Task: estimate the r2SCAN meta-GGA result for NiRu2Ir3 (space group P21/m, #11).
Answer: Im ε_inter at ħω = 3 eV 21 and Im ε_inter at ħω = 5 eV 6.1

Task: estimate the r2SCAN+rVV10 result for KZr2Te6 (space group Amm2).
Answer: Im ε_inter at ħω = 0.5 eV 0.91, Im ε_inter at ħω = 0.75 eV 2.1, Im ε_inter at ħω = 1 eV 3.6, Im ε_inter at ħω = 1.25 eV 3.9, Im ε_inter at ħω = 1.5 eV 6.4 and Im ε_inter at ħω = 2 eV 5.8

Task: estimate the r2SCAN meta-GGA result for Hf6Al7 (space group R-3m, #166).
Answer: Im ε_inter at ħω = 0.5 eV 65, Im ε_inter at ħω = 0.75 eV 55, Im ε_inter at ħω = 1 eV 42, Im ε_inter at ħω = 1.25 eV 39, Im ε_inter at ħω = 1.5 eV 34 and Im ε_inter at ħω = 2 eV 27

Q: What does r2SCAN meta-GGA give for NiPd (space group R-3m, #166)?
A: The Im ε_inter at ħω = 0.5 eV is 33, the Im ε_inter at ħω = 0.75 eV is 51, the Im ε_inter at ħω = 1 eV is 51, the Im ε_inter at ħω = 1.25 eV is 40, the Im ε_inter at ħω = 1.5 eV is 35 and the Im ε_inter at ħω = 2 eV is 21.

Task: estimate the r2SCAN meta-GGA result for Sc3TiRu4 (space group R-3m, #166).
Answer: Im ε_inter at ħω = 3 eV 19 and Im ε_inter at ħω = 5 eV 15

Q: What does r2SCAN meta-GGA give for TiFe2Ni (space group P4/mmm)?
A: The Im ε_inter at ħω = 3 eV is 21 and the Im ε_inter at ħω = 5 eV is 8.9.

Task: estimate the r2SCAN meta-GGA result for SrLa2Rh4As4 (space group Pmmm, #47).
Answer: Im ε_inter at ħω = 0.5 eV 42, Im ε_inter at ħω = 0.75 eV 26, Im ε_inter at ħω = 1 eV 19, Im ε_inter at ħω = 1.25 eV 23, Im ε_inter at ħω = 1.5 eV 22 and Im ε_inter at ħω = 2 eV 16

Q: What does r2SCAN meta-GGA give for Ni2ZrIn (space group Pmma, #51)?
A: The Im ε_inter at ħω = 3 eV is 15 and the Im ε_inter at ħω = 5 eV is 8.1.